[HSEsol] UBi2O6 (space group P-3m1), (11-20) surface, 5.8 Å film: IP = 6.93 eV
[HSE06] ordered In0.25Al0.75As0.75Sb0.25 (space group Cm): unit-cell edge length a = 13.78 angstrom, length of lattice vector b = 4.176 angstrom, c-axis length = 7.248 angstrom, ρ = 4.385 g/cm3, mean nearest-neighbour distance = 2.503 angstrom, cell angle beta (conventional cell) = 100.0 °
[HISS] CsK2HSe2O8 (space group Cm) (remark: doubtful: it includes the strain energy of another functional's geometry): mixing energy relative to Cs3HSe2O8 and K3HSe2O8 in the C2/m structure = 5.260 meV/atom
[optB88-vdW] Lu2Ni2In (space group P4/mbm), (100) facet, 3.6 Å thick film: work function = 3.02 eV
[GAM] ZrCu3 (space group P63/mmc), (10-10) facet, 9.7 Å thick film: electronic density of states near the Fermi level (within about 0.2 eV) = 0.605 states/eV per atom
[r²SCAN+rVV10] Li2O (space group Pnma), (010) surface, 6.2 Å film: IP = 4.07 eV
[HSE06] Ba2SrGa (space group P4/mmm), K substituting for Ba, 1 in 16: electronic density of states near the Fermi level (within about 0.4 eV) = 0.788 states/eV per atom
[r²SCAN+rVV10] TiIrAu (space group C2/m), Ag_{Ir} center, substituted fraction x = 1/12: electronic density of states near the Fermi level (within about 0.4 eV) = 0.511 states/eV per atom
[HSE06] OsCd2C6N6 (space group P-31m), O substituting for N, 1 in 18 (remark: doubtful: it includes the strain energy of another functional's geometry): energy of substitution = 0.15 eV
[GGA-PBEsol] Au2In3 (space group P63/mmc): electronic density of states near the Fermi level (within about 0.2 eV) = 0.357 states/eV per atom
[r²SCAN] CaPt3B (space group P4mm), O_{B} center, substituted fraction x = 1/8 (remark: doubtful: a label or description may not fit the structure that was computed): average nearest-neighbor distance at the 5-coordinate dopant site = 2.233 angstrom
[HSE06] In4Ga2PAs5 (space group Pmm2), Ge_{As} center (site 3 of 5), substituted fraction x = 1/10: calculated widest DOS gap near the Fermi level EF = 0.289 eV, calculated energy gap between occupied and unoccupied states = 0.000 eV
[HSE06] Ga3As2Sb (space group P-4m2), neutral Sb_{As} center (site 3 of 3), 24-atom host supercell: calculated widest DOS gap near the Fermi level EF = 0.820 eV, calculated energy gap between occupied and unoccupied states = 0.820 eV
[GGA-PBEsol] Fe5Ga (space group C2/m): lowest zone-center optical phonon frequency (negative if imaginary) = 135.8 cm^-1
[GGA-PBEsol] ScPd2Ni (space group P4/mmm), neutral Sc vacancy, 32-atom cell: mean outward NN displacement Δr around the defect = -0.055 angstrom, maximum atomic displacement in the host lattice = 0.076 angstrom
[MEAM (force field)] TiV3 (space group P4/nmm), (101) surface, 8.7 Å film: E_surf = 2.85 J m⁻²